Computed values

1. ordered Ba0.25Sr0.75AgBi (C2/m, no. 12), (111) slab: r2SCAN+rVV10 surface formation energy 0.70 J m-2
2. Ba3O2(O2) (P63/mmc, no. 194): r2SCAN cell volume per atom 23.1 Å³/atom
3. Y3NiO6 (yttrium nickel oxide) (R-3, no. 148): r2SCAN+U (remark: the magnetic order is undecided) net spin moment 0.10 Bohr magnetons per atom
4. TaNb2Te5 (Pnma): r2SCAN+rVV10 calculated band gap Eg 0.00 eV
5. ZnPtO2 (zinc platinum oxide) (Pmna, no. 53): r2SCAN cell volume per atom 12.3 Å³/atom
6. MnAl2O4 (manganese aluminum oxide) (Pnma, no. 62): r2SCAN+U net spin moment 0.00 Bohr magnetons per atom
7. Ag4RuO5 (I4/m): r2SCAN cell volume per atom 13.4 Å³/atom
8. LaAl2Si2 (lanthanum aluminum silicide) (I4/mmm, no. 139): r2SCAN crystal density 4.30 g/cm³, cohesion energy 4.50 eV atom⁻¹, Fermi-level density of states 0.481 per eV per atom
9. SrZnNiO3 (Pmmn): r2SCAN+U heat of formation -1.94 eV atom⁻¹
10. ScOsO4 (scandium osmium oxide) (P21/c, no. 14): a test of r2SCAN's magnetic order (no splitting calculated) (remark: not an altermagnet) mean AM spin splitting at the HSE06 level 0.000 eV
11. AlGeBi (Pm): r2SCAN+rVV10 cell volume per atom 25.2 Å³/atom
12. CaSc3O5 (Cmcm): r2SCAN net spin moment 0.00 Bohr magnetons per atom
13. MnRuAs (manganese ruthenium arsenide) (P4/nmm, no. 129): r2SCAN net spin moment 0.00 Bohr magnetons per atom [experiment: MnRuAs (Fe2P type, P-62m): saturation moment per atom = 1.3 μB]
14. KFe(HAsO4)(H2AsO4)2·H2O (Pc, no. 7): r2SCAN+U+rVV10 bulk modulus K 41 GPa
15. AgBi2GaO5 (silver bismuth gallium oxide) (P21, no. 4): r2SCAN+rVV10 heat of formation -1.29 eV atom⁻¹
16. intermetallic Rb4Pb3Sn (I-4, no. 82): r2SCAN+rVV10 cell volume per atom 42.1 Å³/atom
17. CaB2C2 (I4/mcm, no. 140): r2SCAN+rVV10, harmonic softest optical mode frequency at the Γ point (r2SCAN, negative for an unstable mode) 213 cm-1, highest optical phonon frequency at the Gamma point calculated with r2SCAN without LO/TO splitting 1300 cm-1, ω_min at cell-doubling q-points (r2SCAN, negative if imaginary) 156 cm-1, r²SCAN minimum phonon frequency (negative if imaginary, otherwise set to 0) 0 cm-1, upper limit of the r2SCAN phonon spectrum 1316 cm-1, average phonon frequency (r2SCAN) 618 cm-1
18. Cs2AgSbCl6 double perovskite (Fm-3m): HSEsol net spin moment 0.00 Bohr magnetons per atom
19. B2AsP (I-42d, no. 122): r2SCAN net spin moment 0.00 Bohr magnetons per atom
20. MoSbS4 (P-1, no. 2): r2SCAN+rVV10 cell volume per atom 22.5 Å³/atom
21. ordered Ba0.5Ca0.5S (Pnma, no. 62): r2SCAN crystal density 3.52 g/cm³, decomposition energy (negative if stable) 76 meV/atom, cohesion energy 4.87 eV atom⁻¹
22. HgTeS3 (P21/c, no. 14): r2SCAN elastic shear modulus 11 GPa, modulus of elasticity 29 GPa
23. 4H-BaRhO3: PBEsol calculated band gap Eg 0.00 eV
24. TaVGe2 (R3): r2SCAN heat of formation -0.27 eV atom⁻¹